DFT results

CuRuHfMg (F$\bar{4}$3m, #216) | DFT-PBEsol | volume 15.6 Å³ per atom
HgPdTl$_{2}$F$_{6}$ (C2/m, #12) | DFT-PBEsol | energy of formation -1.48 eV per atom